At the r2SCAN level, GaMgLa2 (Cmcm) shows a single-crystal elastic constant C11 of 103 GPa, a single-crystal elastic constant C12 of 24.8 GPa, a single-crystal elastic constant C13 of 23.0 GPa, a single-crystal elastic constant C22 of 94.4 GPa, a single-crystal elastic constant C23 of 27.2 GPa and a single-crystal elastic constant C33 of 83.3 GPa.
At the r2SCAN level, HgLi3 (Fm-3m) shows a plasma energy of 6.82 eV, a root mean square (RMS) electron velocity on the Fermi surface of 8.86 ×10⁵ m/s and a bulk resistivity × electron mean free path of 9.78 ×10⁻¹⁶ Ω m².
At the HSE06 level, HgAg2SiSe2S2 (Fmm2) shows a theoretical electronic band gap of 1.06 eV.
According to r2SCAN, AlCa3N3 (Cmcm) has an electric field gradient (EFG) V_zz at aluminum nuclei of 6.81 ×10²¹ V/m², an electric field gradient asymmetry η at the aluminum nucleus of 0.54, a magnitude of the Al quadrupole coupling constant of 24.2 MHz and a highest ν_NQR(Al) of 6.89 MHz.